Calculations on 4H-SiC (P63mc, no. 186) with derived from r2SCAN and from AFQMC on cohesion (with the RPA's size correction) yield a volumetric cohesive energy from auxiliary-field quantum Monte Carlo of 0.6266 eV/Å³.